Simulation summary

| formula | case | functional | remark | result |
|---|---|---|---|---|
| AlN | H–Y defect pair (H$_\text{i}$–Y$_\text{Al}$), charge +1, Cs symmetry, local vibrational mode: the 2nd highest of 4, a bend or wag of H across its bond to N | RPBE at r2SCAN's lattice | - | harmonic frequency 975 1/cm |
| Ga migration along the N-terminated Cu(111)/TiN(111) coincidence interface | domain-matched at 4:3 surface unit cells, 30° twist, TiN carrying strains of -2.4% and -2.4% | DFT (r2SCAN) | this method missed its lab check; an idealized interface | Ga_Cu–V_Cu pair migration barrier along [$\bar{1}$01] 0.72 eV; Ga_Cu–V_Cu pair migration barrier along [1$\bar{2}$1] 0.72 eV |
| aqueous-phase conversion of [Ti(H$_2$O)$_6$]³⁺ to [Ti(C$_5$H$_7$O$_2$)(H$_2$O)$_4$]²⁺ by uptake of C$_5$H$_7$O$_2$⁻ and loss of 2 H$_2$O | ligand, in any protonation state: acetylacetonate | ωB97M-V/SMD//B3LYP-D4 with 12 explicit outer waters | this method missed its lab check; the method's mean absolute error on like measurements is 2.5 log units | log K for binding at 25 °C 14.3; standard reaction Gibbs energy at 25 °C -81.4 kJ/mol |
| the aqueous cleavage of the Si-O bond of Si((CH2)3NH2)(OH)2-OSiH3 (a cluster model of a low-k film or a silane's monolayer) by acid hydrolysis with H3O⁺ | 3 further explicit waters, etchant at 1 mol/L, associative path | LC-ωPBE-D3(BJ)/SMD//B3LYP-D4 | this method missed its lab check | Gibbs free energy of activation ΔG‡ at 25 °C for the greatest climb from the reactants or any previously reached minimum 89.7 kJ/mol; log10 of the pseudo-first-order Eyring rate constant per bond in s⁻¹ at 25 °C and 1 mol/L etchant -2.9 |